| compound | space group | system | functional | work function [eV] |
|---|---|---|---|---|
| hexagonal YIr3Ga2 | P6/mmm | (11-21) facet, Ir-terminated, with YIr2Ga2 beneath | r2SCAN | 4.75 |